Computed values

At the RPBE + dilute-defect thermodynamics with r2SCAN vibrations level, an Al self-interstitial (Al<sub>i</sub>) in cubic LiAl<sub>3</sub> (space group Pm-3m) (Al-Al dumbbell on the Al site, approximately along ⟨001⟩) (remark: not checked against measurements) shows a log10 c<sub>eq</sub> (per lattice site) at 400 °C, stoichiometric composition of -15.0, a log₁₀ of the thermal-equilibrium defect concentration per lattice site at 400 °C for an 0.2 at.% Al excess of -15.0 and a log₁₀ of the thermal-equilibrium defect concentration per lattice site at 400 °C for an 0.2 at.% Li excess of -15.0.